Computed values

Within PBEsol0, tetragonal Bi4Mg4Rb3K (I4mm) is found to have an isotropic aggregate V<sub>S</sub> of 1.651 km/s and a Θ<sub>D</sub> (elastic) of 167.8 K.
Within rev-vdW-DF2, LaCr<sub>2</sub>SiGeC (P4mm) is found to have a magnetization M of 0.34 μB/atom.
NiAg<sub>3</sub> (P4/mmm) was studied in PET-OMat-S (machine-learned potential), where its compression modulus equals 105 GPa.
Na<sub>2</sub>CaGeCl<sub>6</sub> (R3) ((0001)-plane biaxial strain: -0.75%) was studied in r2SCAN, where its frequency of the lowest Γ-point optical mode (negative values denote imaginary frequencies) equals 78.11 cm⁻¹, its orientationally averaged electronic relative permittivity ε<sub>r</sub>,∞ equals 3.116, its directionally averaged long-wavelength refractive index equals 1.765 and its n<sub>e</sub> − n<sub>o</sub> equals 0.011.